Calculated properties

When Y<sub>2</sub>Si<sub>2</sub>O<sub>7</sub> (Fd-3m) is calculated with DD-r²SCANH with spin-orbit coupling, the computed band gap is 8.0 eV.